At the LDA (VWN) level, Rb3ClI2 (space group P-3m1) shows a calculated electronic band gap of 3.39 eV.
At the HSE12 level, ordered W0.5Mo0.5Rh (space group Cmmm, No. 65) shows a calculated electronic band gap of 0.00 eV.
According to HISS, ZrPt2Cu (space group I4/mmm, No. 139) (keeping the TiPt2Cu lattice) has a calculated electronic band gap of 0.00 eV.
According to HSEsol, Mo2Ti3Mn (space group R-3m, No. 166) (keeping the Ta2Ti3Mn lattice) has a calculated electronic band gap of 0.00 eV.
According to HSE, CaPtFeSi2 (space group I-4m2, No. 119) has a calculated electronic band gap of 0.00 eV.
At the HSE level, BaBr3 (space group P-1, No. 2) shows a calculated electronic band gap of 2.95 eV.
According to r2SCAN-L, HfVWSi6 (space group Fmm2) has a calculated electronic band gap of 0.00 eV.
According to vdW-DF-cx, ordered SrMg0.5Cd1.5InSn (space group C2, No. 5) has a calculated electronic band gap of 0.00 eV.
At the HSE level, RbAuS (space group Cmcm, No. 63) shows a calculated electronic band gap of 2.91 eV.
According to OFR2, Hf2TaW2N5 (space group P3m1, No. 156) has a calculated electronic band gap of 0.00 eV.
At the PBE0@PBE level, KLaSe2 (space group R-3m, No. 166) shows a calculated electronic band gap of 3.75 eV.
According to HSE, Zn2CuAl (space group Cmmm, No. 65) has a calculated electronic band gap of 0.00 eV.
According to HSEsol, ordered In0.8Al0.2P0.2As0.8 (space group Imm2, No. 44) (ε_[100] = +3%, uniaxial) has a calculated electronic band gap of 0.88 eV.
According to HSE, ordered AuIn0.5Al0.5SSe (space group C2, No. 5) (-3% (010) biaxial strain, out-of-plane dimension fixed) has a calculated electronic band gap of 2.64 eV.
At the optPBE-vdW level, Heusler ZrRu2Sn shows a calculated electronic band gap of 0.00 eV.
According to WC, β-Sn (space group I41/amd) (+1.5% uniaxial strain along [100], other dimensions held) has a calculated electronic band gap of 0.00 eV. Experiment gives unstrained Sn (I41/amd) a band gap of 0 eV (a metal, no gap).
At the HSE level, RhPTe (space group P2_13, No. 198) shows a calculated electronic band gap of 1.26 eV.
According to sX-LDA, InGa2Al3P6 (space group P-4m2) has a calculated electronic band gap of 1.85 eV.
According to PBEsol+DMFT, Ta5Mo (space group P-3m1) has a calculated electronic band gap of 0.00 eV.
According to HSE06+D3(BJ), 1T-ZrTe2 (space group P-3m1, No. 164) (ε_[11-20] = +1%, uniaxial) has a calculated electronic band gap of 0.00 eV.
According to GW (G₀W₀@r2SCAN), ordered AlP0.25As0.75 (space group R3m, No. 160) (pressurized to 6 GPa) has a calculated electronic band gap of 2.00 eV.
At the HSE level, La6Al2O (space group Fm-3m, No. 225) (uniaxial strain ∥ [110]: +1.5%, transverse dimensions constant) shows a calculated electronic band gap of 0.00 eV.
According to r²SCAN, Mg3InSc4Ni2 (space group Amm2, No. 38) has a calculated electronic band gap of 0.00 eV.
According to HSEsol, ordered Ta0.5Nb0.5OBr2I (space group Cm, No. 8) has a calculated electronic band gap of 1.70 eV.